Calculated properties

Calculations on the complex formed by a vacancy on the arsenic sublattice and a beryllium-on-gallium substitution in CuAu-I ordered InGaAs$_2$ (In and Ga in alternate (001) planes (the real alloy is mostly random), charge 0, atom: Be with 3 As at 2.21 to 2.23 Å, part of the defect) with PBEsol ΔSCF on r²SCAN geometries (remark: such values missed their lab check, which had only other elements; one k-point can split like atoms by about 0.3 eV) yield a Be 1s XPS chemical shift vs. Be on the Ga site (q = -1) of 0.49 eV.
With r²SCAN ΔSCF, we obtain for Cd on Ga's site next to interstitial Be in wurtzite GaN [P63mc] (charge +1, atom: Be with 3 N at 1.60 to 1.67 Å and 5 Ga at 2.22 to 2.55 Å, part of the defect) (remark: such values missed their lab check, which had only other elements) a Be 1s XPS chemical shift vs. Be on the Ga site (q = -1) of 1.96 eV.
With r²SCAN ΔSCF, we obtain for the complex formed by a silicon-on-gallium substitution and a beryllium-on-gallium substitution in cubic gallium(III) arsenide (charge 0, atom: Be with 4 As at 2.28 to 2.34 Å, part of the defect) (remark: such values missed their lab check, which had only other elements; one k-point can split like atoms by about 0.3 eV) a Be 1s XPS chemical shift vs. Be on the Ga site (q = -1) of 0.30 eV.